Calculated properties

TaPbS2 in P6_3/mmc / DFT (PBEsol) / mean atomic volume: 21.2 Å³ per atom
MnFeW2Si4 in Pmc21, 2 + 2 superlattice / r2SCAN+rVV10 (remark: doubtful: it includes the strain energy of another functional's geometry) / E_f: 0.02 eV atom⁻¹
FeWSi2 in Amm2 / DFT (PBEsol) / E_f: -0.10 eV atom⁻¹
ZnCCo3 in Pm-3m / SevenNet-0 (machine-learned potential) / E_f: -0.06 eV atom⁻¹
In2GaAlAs2P2 in Pmm2, superlattice with 3/3 periodicity / DFT-LDA / mh* (harmonic average over directions): 0.135 m_e
MgZnPI in Pc, 2 + 2 superlattice / SevenNet-l3i5 (machine-learned potential) / bulk modulus: 28 GPa
InGaSSe, nanosheet / RPBE+D3 (remark: doubtful) / conduction band minimum below the vacuum level: 4.46 eV
Sc2TaNbRu2Fe2 in Pma2, superlattice with 2/2 periodicity / SevenNet-l3i5 (machine-learned potential) / bulk modulus: 144 GPa